Simulation summary

Within r²SCAN, Na2W2O7 (Cmc21) is found to have a nearest-neighbour bond length d(W–O) of 1.74 Å and a nearest-neighbour bond length d(Na–O) of 2.38 Å.
Within r2SCAN+U, Bi2MgCrO6 (P-1) is found to have a nearest-neighbour bond length d(Cr–O) of 1.87 Å, a nearest-neighbour bond length d(Mg–O) of 2.06 Å and a nearest-neighbour bond length d(Bi–O) of 2.33 Å.
YMoMnSi2 (I-4m2) was studied in r²SCAN, where its distance between nearest silicon atoms equals 2.42 Å, its nearest-neighbour bond length d(Mn–Si) equals 2.50 Å, its nearest-neighbour bond length d(Mo–Si) equals 2.50 Å and its nearest-neighbour bond length d(Y–Si) equals 3.05 Å.
Within r²SCAN, Ca2ScHfO6 (P2_1/c) is found to have a nearest-neighbour bond length d(Hf–O) of 2.07 Å, a nearest-neighbour bond length d(Sc–O) of 2.10 Å and a nearest-neighbour bond length d(Ca–O) of 2.32 Å.